Simulation summary

A (110)-oriented surface of tetragonal CoNi$_5$Cu$_4$ (space group P4/mmm, tetragonal) (7.0 Å thin film) was studied in HSE06 hybrid DFT (remark: doubtful: it includes the strain energy of another functional's geometry), where its surface energy equals 0.96 J/m².

Within r2SCAN meta-GGA, the (110) surface of Ca2PdAu (space group Fm-3m) (7.5 Å film) is found to have a surface energy of 0.75 J/m².

Within HSE06 hybrid DFT, the (001) surface of CdSe (space group P42/mnm) (10.8 Å film) is found to have a surface energy of 0.33 J/m².

Within HSE06 hybrid DFT, the (10-11) surface of Ta5Ni8 (space group R-3m) (4.1 Å film) (remark: doubtful: it includes the strain energy of another functional's geometry) is found to have a surface energy of 2.51 J/m².